First-principles data

Pt12Sc3Ti (P4/mmm) | r2SCAN meta-GGA | Drude plasma energy ħΩ_p 3.97 eV | r.m.s. Fermi speed 3.93 ×10⁵ m/s | ρ0λ product 14.1 ×10⁻¹⁶ Ω m² | smallest principal plasma frequency 3.68 eV | maximum plasma frequency 4.10 eV | ρλ along the most favorable axis 13.1 ×10⁻¹⁶ Ω m²
Cl7Cs2KSn2 (I4/mmm) | r2SCAN+rVV10 | cell volume per atom 35 Å^3/atom
Al5Ru6Ti (Cmmm) | r2SCAN meta-GGA (remark: metallic, and in good metals electrons carry most of the heat) | Pugh's ductility index (B/G) 1.96 | compressional wave velocity 6.79 km/s | transverse acoustic velocity 3.74 km/s | Debye-averaged speed of sound 4.17 km/s | Debye temp. 522 K | κL,min 1.4 W/(m·K)
LaYSn (I4/mmm) | r2SCAN meta-GGA | ΔHf -0.8 eV atom⁻¹